Simulation summary

When a Si_Al center (site 2 of 5) in Al5Ga3N7P (P3m1) (1 of 15 replaced) is calculated with r²SCAN (remark: doubtful), the total spin magnetic moment of the cell is 0.914 μ_B.